Formula; Case; Theory; Remark; Result
amorphous SiO2 bearing 4.1 OH groups per square nanometer; "C atom (in a molecule with no bond to the surface; bonded to 3 H and C; one of 6 alike) of intact adsorbed SiH2(NHtBu)2, adsorption density 0.69 nm⁻²"; HSE06 ΔSCF on r2SCAN+rVV10 geometries; "its lab check passed, but had no case like this; one small patch, and a learned potential made the glass; the surface is metastable, as it has a lower form"; core-level C 1s binding energy (from the vacuum level of the adsorbate-free surface, calibrated to one measured line) 289.89 eV
O-precovered Ru(0001) (0.25 ML, hcp sites, 2×2); C atom (bonded to 3 H and Hf) of intact adsorbed HfCp2Me2, adsorption density 0.99 nm⁻²; RPBE ΔSCF on r2SCAN+rVV10 geometries; "its lab check passed, but had no case like this; at best metastable, as a reacted form is lower; the hole is probably overscreened in this small cell"; core-level C 1s binding energy (from the Fermi level, calibrated to one measured line) 283.76 eV
HfO2(-111) (monoclinic, clean surface); "C atom (bonded to 3 H and C; one of 2 alike) of intact adsorbed iPrOH, adsorption density 0.76 nm⁻²"; r2SCAN ΔSCF on r2SCAN+rVV10 geometries; its lab check passed, but had no case like this; core-level C 1s binding energy (from the vacuum level of the adsorbate-free surface, calibrated to one measured line) 290.36 eV